[r2SCAN meta-GGA] HgZnS2 [P3m1], at 3 GPa: change in volume = -4.112 %
[DFT (PBE)] rhombohedral AsGaInN [R3m, #160], under 2 GPa: change in volume = -2.341 %
[DFT (PBEsol)] hexagonal niobium(III) nitride [P6_3mc, #186], under 3 GPa: change in volume = -1.258 %
[PBE+D3(BJ)] trigonal MoSe3TeW [P3m1, #156], under 1.5 GPa: change in volume = -2.665 %